{"formula": "Ge atom dissolved interstitially in amorphous Ta39Al14N47", "case": "relaxed from the largest voids, site-averaged", "xc": "DFT-r2SCAN", "remark": "this method missed its lab check; a learned potential made the glass; other atoms move most in some hops; some hops don't start from their lowest state; single hops understate the barrier to diffusion", "barrier of the easiest single hop [eV]": 1.03, "solution energy at the easiest hop's saddle (against bulk Ge) [eV]": 3.39}
{"formula": "trinickel aluminide", "sg": "No. 221", "case": "AuCu₃-type structure, shear strain on (111) in [11-2], with all other stresses allowed to relax", "xc": "DFT-PBEsol", "remark": "past the first instability in PBEsol", "magnetic moment (per 4-atom cell, at 14% shear strain) [μB]": 0.00, "magnetic moment (per 4-atom cell, at 17.5% shear strain) [μB]": 0.00, "magnetic moment (per 4-atom cell, at 21% shear strain) [μB]": 0.00, "magnetic moment (per 4-atom cell, at 24.5% shear strain) [μB]": 0.00}
{"formula": "Si diffusion along the coincidence interface of Rh(111) with Si-terminated 3C-SiC(111)", "case": "matched at 4:3 surface cells, rotated by 30°, SiC strained by 0.7% and 0.7%", "xc": "DFT-r2SCAN", "remark": "this method missed its lab check; an idealized interface", "segregation energy from its most stable site in bulk Rh (negative if bound) [eV]": -0.12}
{"formula": "extra H atom at an interstitial site near the amorphous Al2O3/amorphous Si3N4 interface", "case": "on the a-Si3N4 side, 1.1 Å from interface 2, bonds: 1 O at charge +1, 1 Al and 1 Si at charge -1", "xc": "DFT-r2SCAN", "remark": "one site in one model; its depth differs with its charge; the same calculation in HSE06 missed its lab check", "effective correlation energy U (charge 0) [eV]": -0.96}
{"formula": "clean (-111)-oriented monoclinic HfO2 surface", "case": "C atom (in C4H10Ga; bonded to 3 H and C; 2.3 Å above the adsorbate-free surface's top heavy atom) of the adsorbed product of the step GaEt3 → GaEt2* + Et*, θ = 0.76 nm⁻²", "xc": "PBEsol ΔSCF on r²SCAN+rVV10 geometries", "remark": "its lab check passed, but had no case like this; the product may have lower forms", "core-level C 1s binding energy (from the vacuum level of the adsorbate-free surface, calibrated to one measured line) [eV]": 289.98}
{"formula": "beta-gallium oxide", "case": "defect pair of Hf on the Ga site and Mg on the Ga site (Hf_Ga–Mg_Ga), defect charge +1, S = 1/2, Ga positions (6 × O, d_avg = 2.00 Å) and (6 × O, d_avg = 2.00 Å), ~C1 point symmetry", "xc": "PBEsol on HSE06 geometries", "net spin on all the Ga atoms [electrons]": -0.01, "net spin on all the Hf atoms [electrons]": 0.00, "net spin on all the Mg atoms [electrons]": 0.00, "net spin on all the O atoms [electrons]": 1.02}
{"formula": "In-Ga-Zn oxide (amorphous, 1:3:6 metal atomic ratio)", "case": "Ga atom (bonded to 4 O; 3.41 Å from the defect) at an O vacancy holding one H (charge -1; as H on metal; the missing O was bonded to 2 Ga and 1 Zn; nearest metals Ga at 1.7 Å, Zn at 1.9 Å, Ga at 2.5 Å, Zn at 3.2 Å and Ga at 3.3 Å)", "xc": "LAK on r²SCAN geometries", "remark": "such values missed their lab check; a learned potential made the glass; it may ionize in a larger cell; metals trap two of the electrons, and in HSE06 such forms are almost never as stable as charge +1", "quadrupole coupling C_Q of ⁷¹Ga [MHz]": 11.3}
{"formula": "SiH3(NiPr2) on unpassivated, bare Al(111)", "case": "undissociated, 0.91 molecules/nm²", "xc": "r²SCAN+rVV10", "deformation energy of the surface [eV]": 0.00, "deformation energy of the adsorbate [eV]": 0.06, "interaction energy of the deformed adsorbate and surface [eV]": -0.58, "nonlocal dispersion term of the adsorption energy [eV]": -0.37}
{"formula": "Sn diffusion along the Rh(111)/Al-terminated α-Al2O3(0001) coincidence interface", "case": "3:1 supercell match, relative rotation 30°, with the strain (-2.2% and -2.2%) applied to Al2O3", "xc": "DFT-r2SCAN", "remark": "this method missed its lab check; an idealized interface; the cell's two interfaces act on each other across the thin layer", "energy of the substitutional Sn above the most stable state of Sn there [eV]": 0.00}
{"formula": "cluster of 3 Mn atoms on the bare InP(110) surface", "case": "unreacted with the surface", "xc": "rev-vdW-DF2", "remark": "the same calculation in r2SCAN+rVV10 missed its lab check; an atom lies within the surface; rests on an intact structure that is metastable against reacting with the surface; the flat form isn't level", "energy of the heaped or upright form less the flat-lying form [eV]": 0.15}
{"formula": "amorphous Ga-Zn-O with Ga:Zn = 1:5", "case": "Zn atom (neighbours O at 1.96, 1.96, 2.03 and 2.14 Å; nearest metal Zn at 2.88 Å), defect-free, melt-quenched sample 7", "xc": "LAK ΔSCF on r²SCAN geometries", "remark": "not checked against measurements; a learned potential made the glass", "core-level Zn 2p binding-energy shift (relative to its element's mean in the defect-free film) [eV]": 0.16}
{"formula": "amorphous In-Ga-O with In:Ga = 3:1", "case": "O atom (neighbours Ga at 1.92 Å (which has 4 O), Ga at 2.00 Å (5 O), In at 2.32 Å (6 O), In at 2.34 Å (6 O); 2.5 Å from the defect) at an O vacancy (charge +2; the missing O was bonded to 3 In and 1 Ga; nearest metals In at 2.0 Å, In at 2.0 Å, Ga at 2.2 Å, In at 2.6 Å and Ga at 3.7 Å)", "xc": "DFT-r2SCAN", "remark": "not checked against measurements; a learned potential made the glass; without the cell's charged background, about 0.2 eV higher per unit of positive charge; with the core hole its sign may differ", "initial-state O 1s binding-energy shift (relative to its element's mean in the defect-free film) [eV]": 0.60, "initial-state O 1s binding-energy shift (relative to the same atom without the defect) [eV]": 0.39}